First-principles data

Crystal & Symmetry & Theory & Result \\
\hline
C₉H₇ClN₂ & P1̄ & r2SCAN+rVV10 & electric field gradient (EFG) Vzz at chlorine nuclei 33.6 ×10²¹ V/m²; quadrupole asymmetry parameter for chlorine 0.20; abs(CQ) for Cl 66.4 MHz; highest ν_NQR(Cl) 33.4 MHz \\
K₂TiGeS₅ & Cmc2₁ & r2SCAN with spin–orbit coupling & spin splitting of the valence band 0.00 meV; spin splitting of the conduction band 1 meV \\
CaLa₃Ag₄ & P4/mmm & r2SCAN & 3d-projected local density of states at the Fermi level per eV per calcium atom 0.49; 5d-projected local density of states at the Fermi level per eV per lanthanum atom 1.15; 4f-projected local density of states at the Fermi level per eV per lanthanum atom 0.14; 4d-projected local density of states at the Fermi level per eV per silver atom 0.063 \\
Bi₂Cu₅B₄O₁₄ & P1̄ & r2SCAN & E_hull 28 meV/atom; cohesive energy 5.14 eV atom⁻¹; crystallographic density Dx 5.58 g/cc; E_form (SOC) -1.568 eV atom⁻¹ \\
YCoPdGe2 & I-4m2 & r2SCAN & atomic volume 17.2 Å³/atom \\
Rb₂IF₇ & C2/c & r2SCAN & electric field gradient (EFG) Vzz at rubidium nuclei 2.13 ×10²¹ V/m²; quadrupole asymmetry parameter for rubidium 0.82; abs(CQ) for Rb 6.86 MHz; highest ν_NQR(Rb) 3.80 MHz; electric field gradient (EFG) Vzz at iodine nuclei -7.42 ×10²¹ V/m²; quadrupole asymmetry parameter for iodine 0.64 \\
La₄Ni₂Ru & I4̄2d & r2SCAN & Re εr at 633 nm wavelength -2.9; imaginary dielectric function ε2(633 nm) 30 \\
orthorhombic Sc₂Mo₃O₁₂ & - & r2SCAN & single-crystal elastic constant C44 33.5 GPa; single-crystal elastic constant C55 17.6 GPa; single-crystal elastic constant C66 15.8 GPa \\